Simulation summary

| Formula | Space group | Case | expt. | Functional | Result |
|---|---|---|---|---|---|
| Fe3B | Cmcm | - | Fe3B (phase not stated): density 7.383 g/cm³ (X-ray) | r²SCAN | theoretical density 7.46 g/cm3; formation energy with respect to competing phases 15 meV/atom; E_coh 5.21 eV/atom; D(EF) 0.37 per eV per atom |
| ThMnSi | P4/nmm | - | - | r²SCAN | theoretical density 8.40 g/cm3; E_coh 5.17 eV/atom; D(EF) 0.427 per eV per atom |
| KBi2O3I | R3m | - | - | r2SCAN+rVV10 | theoretical density 5.55 g/cm3; E_coh 3.57 eV/atom |
| CuBr2 | P21/c | - | CuBr2 (C2/m): cohesive energy 169 kcal/mol (298 K); CuBr2 (monoclinic, C2/m): density 4.77 g/cm³ (298 K) | r2SCAN+rVV10 | theoretical density 5.13 g/cm3; E_coh 2.74 eV/atom |
| Sm2Zn6Sb7 | R-3m | - | - | r²SCAN | theoretical density 6.19 g/cm3; D(EF) 0.158 per eV per atom |
| Nb2CrB6 | P6/mmm | NM calculation | - | r²SCAN | theoretical density 6.48 g/cm3; E_coh 6.51 eV/atom; D(EF) 0.551 per eV per atom |
| Lu2MoO4(SeO3)2 | P-1 | - | - | r²SCAN | theoretical density 6.53 g/cm3; formation energy with respect to competing phases 1 meV/atom; E_coh 5.45 eV/atom |
| RhSCl | P63mc | - | - | r2SCAN+rVV10 | theoretical density 4.96 g/cm3; formation energy with respect to competing phases -14 meV/atom; E_coh 4.19 eV/atom |